{"formula": "LiTaO3", "sg": "R3c", "case": "LiNbO3-type structure, in compression along [0001], other stresses relaxed", "xc": "DFT-r2SCAN", "remark": "past the first instability in r2SCAN", "separation of the tantalum–oxygen neighbours most extended by the load at 14% applied compressive strain [Å]": 2.012, "separation of the tantalum–oxygen neighbours most extended by the load at 16% applied compressive strain [Å]": 2.009, "separation of the tantalum–oxygen neighbours most extended by the load at 18% applied compressive strain [Å]": 2.009, "separation of the tantalum–oxygen neighbours most extended by the load at 20% applied compressive strain [Å]": 2.011, "separation of the tantalum–oxygen neighbours most extended by the load at 22% applied compressive strain [Å]": 2.019, "separation of the tantalum–oxygen neighbours most extended by the load at 24% applied compressive strain [Å]": 2.034}